{"formula": "LaRh2GaAs", "sg": "P4/nmm, no. 129", "xc": "DFT (r2SCAN)", "imaginary part of the interband dielectric function at 3 eV": 13, "imaginary part of the interband dielectric function at 5 eV": 8.0}
{"formula": "LaCuGe3", "sg": "P2/m", "xc": "DFT (r2SCAN)", "ρ × λ (worst axis) [×10⁻¹⁶ Ω m²]": 59.3}
{"formula": "Sr2Al2Si", "sg": "C2/m, no. 12", "xc": "DFT (r2SCAN)", "elastic modulus c11 [GPa]": 72.1, "elastic modulus c12 [GPa]": 24.3, "elastic modulus c13 [GPa]": 27.0, "elastic modulus c22 [GPa]": 91.0, "elastic modulus c23 [GPa]": 24.7, "elastic modulus c33 [GPa]": 86.0}
{"formula": "Fe9ZnSi2", "sg": "I4/mmm", "xc": "DFT (r2SCAN)", "R(450 nm) [%]": 52, "R(550 nm) [%]": 58, "R(633 nm) [%]": 56, "R(650 nm) [%]": 55}